Computed values

Compound; Theory; Remark; Result
the gas-phase reaction Sc(OEt)3 + H2O → Sc(OH)(OEt)2 + EtOH; transition-state theory on ωB97M-V//PBE0-D3(BJ); "not checked against measurements; the saddle lies below the separated products; the reactants first form a complex; the barrier from the reactants' complex may be much higher"; log10 of the rate per molecule in s⁻¹ at a co-reactant partial pressure of 100 Pa and 400 °C 6.4
gas-phase reaction HfCp(NMe2)3 + H2O → Hf(NMe2)3(OH) + CpH; transition-state theory on PBE0-D3(BJ); "not checked against measurements; the barrier from the reactants' complex may be much higher"; "log10 of the rate per molecule in s⁻¹ at a co-reactant partial pressure of 100 Pa and 200 °C -4.6; log10 of the rate per molecule in s⁻¹ at a co-reactant partial pressure of 100 Pa and 300 °C -3.4; log10 of the rate per molecule in s⁻¹ at a co-reactant partial pressure of 100 Pa and 400 °C -2.5"
gas-phase reaction Zr(OiPr)4 + H2O → Zr(OH)(OiPr)3 + iPrOH; transition-state theory on PBE0-D3(BJ); "not checked against measurements; the saddle lies below the separated products; a structure keeps a stray imaginary mode; the reactants first form a complex; the barrier from the reactants' complex may be much higher"; "log10 of the rate per molecule in s⁻¹ at a co-reactant partial pressure of 100 Pa and 200 °C 1.5; log10 of the rate per molecule in s⁻¹ at a co-reactant partial pressure of 100 Pa and 300 °C 1.3; log10 of the rate per molecule in s⁻¹ at a co-reactant partial pressure of 100 Pa and 400 °C 1.2"
gas-phase reaction NiCp2 + NH3 → NiCp(NH2) + CpH; transition-state theory on ωB97M-V//PBE0-D3(BJ); "not checked against measurements; the barrier from the reactants' complex may be much higher"; "log10 of the rate per molecule in s⁻¹ at a co-reactant partial pressure of 100 Pa and 200 °C -11.9; log10 of the rate per molecule in s⁻¹ at a co-reactant partial pressure of 100 Pa and 300 °C -9.2; log10 of the rate per molecule in s⁻¹ at a co-reactant partial pressure of 100 Pa and 400 °C -7.3"
gas-phase reaction MoOBr3 + SiH4 → Mo(O)HBr2 + SiH3Br; transition-state theory on CCSD(T)//PBE0-D3(BJ); not checked against measurements; "log10 of the rate per molecule in s⁻¹ at a co-reactant partial pressure of 100 Pa and 200 °C -3.9; log10 of the rate per molecule in s⁻¹ at a co-reactant partial pressure of 100 Pa and 300 °C -2.8; log10 of the rate per molecule in s⁻¹ at a co-reactant partial pressure of 100 Pa and 400 °C -2.1"
gas-phase reaction BiMe3 + HF → BiMe2F + CH4; transition-state theory on r2SCAN-D4//PBE0-D3(BJ); "not checked against measurements; the barrier from the reactants' complex may be much higher"; "log10 of the rate per molecule in s⁻¹ at a co-reactant partial pressure of 100 Pa and 200 °C -5.2; log10 of the rate per molecule in s⁻¹ at a co-reactant partial pressure of 100 Pa and 300 °C -3.7; log10 of the rate per molecule in s⁻¹ at a co-reactant partial pressure of 100 Pa and 400 °C -2.6"
gas-phase reaction RuCp2 + NH3 → RuCp(NH2) + CpH; transition-state theory on CCSD(T)//PBE0-D3(BJ); "not checked against measurements; the saddle lies below the separated products; the barrier from the reactants' complex may be much higher"; "log10 of the rate per molecule in s⁻¹ at a co-reactant partial pressure of 100 Pa and 200 °C -23.8; log10 of the rate per molecule in s⁻¹ at a co-reactant partial pressure of 100 Pa and 300 °C -18.0; log10 of the rate per molecule in s⁻¹ at a co-reactant partial pressure of 100 Pa and 400 °C -14.8"
gas-phase reaction BiF3 + NH3 → BiF2(NH2) + HF; transition-state theory on r2SCAN-D4//PBE0-D3(BJ); "not checked against measurements; the saddle lies below the separated products; the barrier from the reactants' complex may be much higher"; "log10 of the rate per molecule in s⁻¹ at a co-reactant partial pressure of 100 Pa and 200 °C 0.6; log10 of the rate per molecule in s⁻¹ at a co-reactant partial pressure of 100 Pa and 300 °C 1.8; log10 of the rate per molecule in s⁻¹ at a co-reactant partial pressure of 100 Pa and 400 °C 2.6"
gas-phase reaction PBr3 + NH3 → PBr2(NH2) + HBr; transition-state theory on ωB97M(2)//PBE0-D3(BJ); "not checked against measurements; the barrier from the reactants' complex may be much higher"; "log10 of the rate per molecule in s⁻¹ at a co-reactant partial pressure of 100 Pa and 200 °C -0.6; log10 of the rate per molecule in s⁻¹ at a co-reactant partial pressure of 100 Pa and 300 °C 0.0; log10 of the rate per molecule in s⁻¹ at a co-reactant partial pressure of 100 Pa and 400 °C 0.4"
the gas-phase reaction TaI5 + NH3 → TaI4(NH2) + HI; transition-state theory on ωB97M(2)//ωB97M-V; "not checked against measurements; the barrier from the reactants' complex may be much higher"; "log10 of the rate per molecule in s⁻¹ at a co-reactant partial pressure of 100 Pa and 200 °C -1.8; log10 of the rate per molecule in s⁻¹ at a co-reactant partial pressure of 100 Pa and 300 °C -1.1; log10 of the rate per molecule in s⁻¹ at a co-reactant partial pressure of 100 Pa and 400 °C -0.6"
gas-phase reaction TaF5 + H2S → TaF4(SH) + HF; transition-state theory on CCSD(T)//PBE0-D3(BJ); "not checked against measurements; the saddle lies below the separated products; the barrier from the reactants' complex may be much higher"; "log10 of the rate per molecule in s⁻¹ at a co-reactant partial pressure of 100 Pa and 200 °C -2.1; log10 of the rate per molecule in s⁻¹ at a co-reactant partial pressure of 100 Pa and 300 °C -1.3; log10 of the rate per molecule in s⁻¹ at a co-reactant partial pressure of 100 Pa and 400 °C -0.6"
gas-phase reaction MoOCl4 + NH3 → MoOCl3(NH2) + HCl; transition-state theory on CCSD(T)//ωB97M-V; "not checked against measurements; the barrier from the reactants' complex may be much higher"; "log10 of the rate per molecule in s⁻¹ at a co-reactant partial pressure of 100 Pa and 200 °C -4.6; log10 of the rate per molecule in s⁻¹ at a co-reactant partial pressure of 100 Pa and 300 °C -3.4; log10 of the rate per molecule in s⁻¹ at a co-reactant partial pressure of 100 Pa and 400 °C -2.5"
gas-phase reaction GaCp3 + H2O → GaCp2(OH) + CpH; transition-state theory on PBE0-D3(BJ); "not checked against measurements; the barrier from the reactants' complex may be much higher"; "log10 of the rate per molecule in s⁻¹ at a co-reactant partial pressure of 100 Pa and 200 °C 0.7; log10 of the rate per molecule in s⁻¹ at a co-reactant partial pressure of 100 Pa and 300 °C 0.9; log10 of the rate per molecule in s⁻¹ at a co-reactant partial pressure of 100 Pa and 400 °C 1.1"
gas-phase reaction SiMe(NMe2)3 + NH3 → Si(NH2)(NMe2)3 + CH4; transition-state theory on r2SCAN-D4//PBE0-D3(BJ); "not checked against measurements; the barrier from the reactants' complex may be much higher"; "log10 of the rate per molecule in s⁻¹ at a co-reactant partial pressure of 100 Pa and 200 °C -22.4; log10 of the rate per molecule in s⁻¹ at a co-reactant partial pressure of 100 Pa and 300 °C -18.1; log10 of the rate per molecule in s⁻¹ at a co-reactant partial pressure of 100 Pa and 400 °C -15.1"
the gas-phase reaction SnMe4 + HF → SnMe3F + CH4; transition-state theory on PBE0-D3(BJ); "not checked against measurements; the barrier from the reactants' complex may be much higher"; "log10 of the rate per molecule in s⁻¹ at a co-reactant partial pressure of 100 Pa and 200 °C -5.5; log10 of the rate per molecule in s⁻¹ at a co-reactant partial pressure of 100 Pa and 300 °C -3.9; log10 of the rate per molecule in s⁻¹ at a co-reactant partial pressure of 100 Pa and 400 °C -2.8"
the gas-phase reaction CoCp(CO)2 + H2O → Co(OH)(CO)2 + CpH; transition-state theory on ωB97M(2)//PBE0-D3(BJ); "not checked against measurements; the saddle lies below the separated products; far from the other functionals; a ground state's spin is unsure; the products need a change of spin; the barrier from the reactants' complex may be much higher"; "log10 of the rate per molecule in s⁻¹ at a co-reactant partial pressure of 100 Pa and 200 °C -27.1; log10 of the rate per molecule in s⁻¹ at a co-reactant partial pressure of 100 Pa and 300 °C -20.6; log10 of the rate per molecule in s⁻¹ at a co-reactant partial pressure of 100 Pa and 400 °C -16.1"
gas-phase reaction Ge(OMe)4 + H2S → Ge(OMe)3(SH) + MeOH; transition-state theory on ωB97M-V//PBE0-D3(BJ); "not checked against measurements; the barrier from the reactants' complex may be much higher"; "log10 of the rate per molecule in s⁻¹ at a co-reactant partial pressure of 100 Pa and 200 °C -6.4; log10 of the rate per molecule in s⁻¹ at a co-reactant partial pressure of 100 Pa and 300 °C -4.8; log10 of the rate per molecule in s⁻¹ at a co-reactant partial pressure of 100 Pa and 400 °C -3.7"
the gas-phase reaction RuF6 + NH3 → RuF5(NH2) + HF; transition-state theory on ωB97M(2)//PBE0-D3(BJ); "not checked against measurements; the functionals disagree widely; the reactants first form a complex; the barrier from the reactants' complex may be much higher"; "log10 of the rate per molecule in s⁻¹ at a co-reactant partial pressure of 100 Pa and 200 °C 2.9; log10 of the rate per molecule in s⁻¹ at a co-reactant partial pressure of 100 Pa and 300 °C 3.1; log10 of the rate per molecule in s⁻¹ at a co-reactant partial pressure of 100 Pa and 400 °C 3.2"
the gas-phase reaction Nb(OMe)5 + H2O → Nb(OH)(OMe)4 + MeOH; transition-state theory on r2SCAN-D4//PBE0-D3(BJ); "not checked against measurements; the saddle lies below the separated products; the reactants first form a complex; the barrier from the reactants' complex may be much higher"; "log10 of the rate per molecule in s⁻¹ at a co-reactant partial pressure of 100 Pa and 200 °C 4.4; log10 of the rate per molecule in s⁻¹ at a co-reactant partial pressure of 100 Pa and 300 °C 3.9; log10 of the rate per molecule in s⁻¹ at a co-reactant partial pressure of 100 Pa and 400 °C 3.6"
gas-phase reaction Ti(OMe)4 + NH3 → Ti(NH2)(OMe)3 + MeOH; transition-state theory on r2SCAN-D4//PBE0-D3(BJ); "not checked against measurements; the saddle lies below the separated products; the barrier from the reactants' complex may be much higher"; "log10 of the rate per molecule in s⁻¹ at a co-reactant partial pressure of 100 Pa and 200 °C -3.1; log10 of the rate per molecule in s⁻¹ at a co-reactant partial pressure of 100 Pa and 300 °C -2.1; log10 of the rate per molecule in s⁻¹ at a co-reactant partial pressure of 100 Pa and 400 °C -1.4"
the gas-phase reaction SbEt3 + NH3 → SbEt2(NH2) + C2H6; transition-state theory on r2SCAN-D4//PBE0-D3(BJ); "not checked against measurements; the barrier from the reactants' complex may be much higher"; "log10 of the rate per molecule in s⁻¹ at a co-reactant partial pressure of 100 Pa and 200 °C -17.6; log10 of the rate per molecule in s⁻¹ at a co-reactant partial pressure of 100 Pa and 300 °C -14.0; log10 of the rate per molecule in s⁻¹ at a co-reactant partial pressure of 100 Pa and 400 °C -11.5"
gas-phase reaction AlHMe2 + HF → AlMe2F + H2; transition-state theory on CCSD(T)//ωB97M-V; "not checked against measurements; the reactants first form a complex; the barrier from the reactants' complex may be much higher"; "log10 of the rate per molecule in s⁻¹ at a co-reactant partial pressure of 100 Pa and 200 °C 6.3; log10 of the rate per molecule in s⁻¹ at a co-reactant partial pressure of 100 Pa and 300 °C 5.7; log10 of the rate per molecule in s⁻¹ at a co-reactant partial pressure of 100 Pa and 400 °C 5.3"
gas-phase reaction TiCp2Me2 + H2 → TiCp2HMe + CH4; transition-state theory on PBE0-D3(BJ)//ωB97M-V; not checked against measurements; "log10 of the rate per molecule in s⁻¹ at a co-reactant partial pressure of 100 Pa and 200 °C -5.9; log10 of the rate per molecule in s⁻¹ at a co-reactant partial pressure of 100 Pa and 300 °C -4.3; log10 of the rate per molecule in s⁻¹ at a co-reactant partial pressure of 100 Pa and 400 °C -3.2"
gas-phase reaction Zn(OEt)2 + H2S → Zn(OEt)(SH) + EtOH; transition-state theory on ωB97M-V//PBE0-D3(BJ); "not checked against measurements; the reactants first form a complex; the barrier from the reactants' complex may be much higher"; "log10 of the rate per molecule in s⁻¹ at a co-reactant partial pressure of 100 Pa and 200 °C 3.7; log10 of the rate per molecule in s⁻¹ at a co-reactant partial pressure of 100 Pa and 300 °C 3.5; log10 of the rate per molecule in s⁻¹ at a co-reactant partial pressure of 100 Pa and 400 °C 3.3"